Calculated properties

Within r2SCAN, a hydrogen–nitrogen defect pair (H_i–N_B) in h-boron nitride in P6_3/mmc (at the measured lattice, charge 0, Cs symmetry, atom: the defect's H, with 1 N as neighbours) is found to have a distance H···N (to the nearest acceptor that the N-H faces) of 2.01 Å, a distance N···N (to the nearest acceptor that the N-H faces) of 2.4 Å and an angle N-H···N (to the nearest acceptor that the N-H faces) of 100 degrees.